Computed values

Formula  Case  Method  Shortest center-to-ligand Zn-O distance [Å]  Maximum Zn–O distance (central atom to ligand) [Å]  Angle between two Zn–O bonds [deg]
gaseous Zn(OMe)2⁻  doublet, anion of: dimethoxozinc  ωB97X-D3(BJ)  1.903  1.913  114